Calculated properties

Compound & System & Functional & Remark & σ_surf along the 5.18 Å cell vector (tension-positive convention) [N/m] & Surface stress component perpendicular to the 5.18 Å axis (positive in tension) [N/m] & Magnitude of the surface shear stress along the 5.18 Å cell edge [N/m] \\
\hline
a free-standing (100) film of 6 cation layers cut from monoclinic (P21/c) HfO2 & with 1 HF taken up on each face per 27 Å² cell & r2SCAN+rVV10 & not checked against measurements & 0.67 & -0.24 & 0.00 \\
vacuum-separated Hf0.5Zr0.5O2 (100) slab containing 8 cation planes and constructed from the tetragonal structure (space group P42/nmc) & indexed on a 3.6 × 3.6 × 5.2 Å cell, Hf and Zr in alternate planes, with 1 H2O taken up on each face per 37 Å² cell & r2SCAN+rVV10 & not checked against measurements; it may have no barrier to the lower form; only metastable & 0.71 & 1.58 & 0.52 \\